Calculations on a lithium dopant on an antimony site (Li_Sb) in antimonselite (Sb2Se3) (Wyckoff position 4c, coordinated by 6 Se at an average distance of 2.95 Å) with r2SCAN+rVV10 yield a nearest-neighbor Li-Se distance (charge state 0) of 2.60 angstrom, a distance of the Li atom from the lattice site, charge 0 of 0.44 angstrom, a nearest-neighbor Li-Se distance (charge state -2) of 2.61 angstrom and a distance of the Li atom from the lattice site, charge -2 of 0.53 angstrom.